Computed values

Formula & Symmetry & System & Theory & Remark & Total energy with respect to the P-4m2 configuration with 44% unlike-atom pairs [meV atom⁻¹] \\
\hline
In3P2As & P-4m2, no. 115 & P-4m2-type order, 22% pairs of dissimilar atoms & SCAN+rVV10 & doubtful: it includes the strain energy of another functional's geometry & -0.593 \\